Simulation summary

| Compound | Space group | System | Functional | Remark | Result |
|---|---|---|---|---|---|
| amorphous Ga-Zn-O with Ga:Zn = 1:2 | - | Zn atom (with a share of the trapped electrons; neighbours O at 1.99, 2.01 and 2.11 Å; nearest metal Zn at 2.53 Å; 1.3 Å from the defect) at an O vacancy (charge 0; the missing O was bonded to 1 Ga and 2 Zn; nearest metals Zn at 1.3 Å, Ga at 1.6 Å, Zn at 1.7 Å, Zn at 3.4 Å and Ga at 3.5 Å) | LAK ΔSCF on r²SCAN geometries | not checked against measurements; a learned potential made the glass | Zn 2p chemical shift in binding energy, referenced to the average of all Zn sites in the defect-free film 0.15 eV |
| C | Fd-3m | Si on C's site next to a vacancy of C, charge 0, spin 1, about D3d symmetry, nucleus: C with 3 C at 1.52 to 1.54 Å and 1 Si at 1.99 Å, with the most spin, mean of 6 alike | PBEsol on HSE06 geometries | - | isotropic ¹³C hyperfine coupling constant 28.4 MHz; dipolar part of the ¹³C hyperfine interaction, (A∥ − A_iso)/2 9.92 MHz; spin-up minus spin-down electron count in the atom's Voronoi cell 0.175 electrons |
| clean Ir(111) | - | band of the skeletal bend at CH bonded to two C and Pt (mixed with the skeletal bend at C bonded to three C; the lower in wavenumber of 2 such; 2 modes per cell) at the reacting site after the step Pt(MeCp)Me3 → Pt(MeCp)Me2* + Me*, in-plane cell area of 1.0 nm² | r²SCAN+rVV10 | other bonds also changed, which the equation doesn't show; the product may have lower forms | band composition (share of the assigned motion) 30 % |
| a regular C-O bond near the interface of SiO2 on 4H-SiC(1-100) | - | 0.4 Å into the amorphous SiO2 from interface 1, total charge 0, reaction: C-O + HF → C-F + H-O | r²SCAN + transition-state theory with a kT/h prefactor | one path at one site in one model; may include a change elsewhere in the stack; not checked against measurements | decadic logarithm of the forward rate constant in 1/s, corrected for zero-point energy, at 125 °C -10.6; decadic logarithm of the forward rate constant in 1/s, corrected for zero-point energy, at 400 °C -0.8; log10 of the ZPE-corrected reverse rate constant in s⁻¹ at 125 °C 3.7; log10 of the ZPE-corrected reverse rate constant in s⁻¹ at 400 °C 7.7 |
| amorphous In-Zn-O with In:Zn = 1:5 | - | Zn atom (bonded to 4 O; 3.10 Å from the defect) at an O vacancy holding one H (charge -1; as H on metal; the missing O was bonded to 2 In and 1 Zn; nearest metals In at 1.7 Å, Zn at 1.8 Å, In at 2.6 Å, Zn at 2.8 Å and In at 3.0 Å) | r2SCAN | such values missed their lab check; a learned potential made the glass; it may ionize in a larger cell; metals trap two of the electrons, and in HSE06 such forms are almost never as stable as charge +1 | ⁶⁷Zn NQCC (C_Q) 34.5 MHz; asymmetry parameter η of the electric field gradient tensor 0.32 |
| wurtzite ZnO with Ga on 4.17% of the cation sites and compensating vacancies on 2.08% of the cation sites | - | stress-free, one quasi-random Zn45Ga2O48 cell, uniform polarization reversal through the layered hexagonal structure | r²SCAN+rVV10 | not checked against measurements | ferroelectric switching barrier 92.6 meV per formula unit; ΔE between final and initial polarization states, E_final − E_initial, with dopants kept on their original sites 0.2 meV per formula unit |
| the gas-phase abstraction SiH2Cl2 + F → SiHCl2 + HF | - | - | ωB97M-V on a saddle from the learned potential OrbMol-v2 | not checked against measurements; DFT didn't confirm this saddle | E_elec(TS) − E_elec(separated reactants) on the doublet surface -2.5 kJ/mol |
| the reaction NiCp(NO)* → Ni(Cp)* + NO* on Ni/Si-terminated NiSi(111) precovered with 1.9 (Cp) per nm² | - | 1.54 nm² cell | rev-vdW-DF2 | - | length of the breaking Ni-N bond in the transition state 3.38 angstrom; magnitude of the TS imaginary frequency with the slab atoms held fixed 64 cm-1; transition-state net Bader charge of the adsorbate -2.41 e; ΔE_ZPE‡ for the forward reaction -0.01 eV |
| Mo(110) with one threefold-site O atom per two top-layer Mo atoms (2×1 periodicity) | - | C atom (in C8H21N2Si; bonded to 3 H and C; one of 4 alike) of reacted SiH2(NEt2)2 (split into C8H21N2Si (on O) and H (on Mo)), adsorbed at a surface density of 0.55 × 10¹⁴ per cm² | PBEsol ΔSCF on r²SCAN+rVV10 geometries | not checked against measurements; other products may be lower; the hole is probably overscreened in this small cell | core-level C 1s binding-energy shift (relative to C bonded to 3 H and C in gaseous SiH2(NEt2)2, after adding the adsorbate-free surface's work function) -0.03 eV |
| amorphous SiO2 on amorphous InGaZnO4 (model 2) | - | Zn atom (bonded to 4 O at 1.84 to 2.13 Å; 5.4 Å from the defect's centre; 1.7 Å into the amorphous InGaZnO4 from the interface) at an O vacancy with added H (charge +3; 0.3 Å into the amorphous InGaZnO4 from the interface) in a stack | HSE06 ΔSCF | atoms' shifts narrowly missed their lab check; one small model of the interface; includes a wider rearrangement of the stack; atoms move off their sites; the passivant doesn't stay bonded at the defect | Zn 2p core-level shift relative to the same atom in the defect-free structure 0.82 eV |
| gaseous W(NH2)2 | - | name: diamidotungsten | binary-encounter-Bethe (BEB) theory on G0W0 levels//ωB97X-D3(BJ) | not checked against measurements; a ground state's spin is unsure | total electron-impact ionization cross section at 50 eV 12.7 Å²; total electron-impact ionization cross section at 70 eV 13.1 Å²; total electron-impact ionization cross section at 100 eV 12.5 Å²; total electron-impact ionization cross section at 200 eV 9.74 Å²; total electron-impact ionization cross section at 500 eV 5.67 Å²; total electron-impact ionization cross section at 1000 eV 3.42 Å² |
| amorphous In-Zn-O with In:Zn = 1:2 | - | Zn atom (bonded to 5 O at 1.95 to 2.46 Å), defect-free, melt-quenched sample 4 | r2SCAN | such values missed their lab check; a learned potential made the glass | ⁶⁷Zn NQCC (C_Q) -17.0 MHz; asymmetry parameter η of the electric field gradient tensor 0.75 |
| GaAs | - | Te_As-As_Ga associate, charge 0, spin 1/2, about C3v symmetry, nucleus: Ga with 4 As at 2.44 to 2.45 Å, 7.13 Å from the atom with the most spin, mean of 3 alike | DD-PBE0 on HSE06 geometries | rough, as it's sensitive to the k-mesh; the isotropic part lacks core polarization | isotropic hyperfine parameter a(⁶⁹Ga) 34.3 MHz; ⁶⁹Ga anisotropic hyperfine parameter b (A∥ = a + 2b) 1.51 MHz |
| reaction hfac* → CHC(CF3)O* + CF3CO* on Rh(100) | - | hfac: hexafluoroacetylacetonate | RPBE//rev-vdW-DF2 | - | activation energy from the adsorbed reactant 0.63 eV |
| near-interface V_C at Al₂O₃/4H-SiC(0001) | - | depth 5.9 Å in 4H-SiC from interface 2, C-face (0001̄) 4H-SiC/Al₂O₃, 4-fold Si-coordinated site | HSE06 | one site in one model | net spin moment of the cell at charge 0 0.00 Bohr magnetons; shortest Si···Si separation across the vacancy, charge state 0 2.65 angstrom |
| single Ag adatom on the bare W termination of WC(0001) | - | - | transition-state theory on rev-vdW-DF2 with r²SCAN+rVV10's prefactor | the same calculation in r2SCAN+rVV10 missed its lab check on barriers | hop frequency per pathway in the easiest direction at 25 °C 5.3e+09 s⁻¹; hop frequency per pathway in the easiest direction at 100 °C 1.6e+10 s⁻¹; hop frequency per pathway in the easiest direction at 250 °C 6e+10 s⁻¹ |